tetragonal HfZrMoRh (P4mm), neutral Mo-site vacancy (V_Mo), 32-atom simulation cell, with respect to the elemental phases; hybrid DFT (HSE06) (remark: doubtful: it includes the strain energy of another functional's geometry); E_form: 2.10 eV
BaSrAg2Zn2 (P-3m1); PET-OMAD-S (machine-learned potential); arithmetic mean of the Voigt and Reuss shear moduli: 17.31 GPa; polycrystalline Young's modulus (Hill): 45.12 GPa; single-crystal elastic constant C11: 75.08 GPa; single-crystal elastic constant C12: 42.04 GPa; single-crystal elastic constant C13: 19.80 GPa; single-crystal elastic constant C33: 48.63 GPa
CdHg3S2Se2 (Amm2); PET-MAD-S 1.6 (machine-learned potential); K0: 50 GPa
rhombohedral Y8SbAs3Te4 (R-3m), neutral antisite Sb on the Y sublattice (Sb_Y) (next to 3 As and 3 Te), 32-atom simulation cell; r²SCAN+SOC; near-Fermi-level density of states (DOS, window half-width ≈ 0.4 eV): 0.356 states/eV per atom